Computed values

Q: What does PBE give for the (010) surface of Zr3CN2 (Immm) (4.6 Å film)?
A: The work function is 2.40 eV.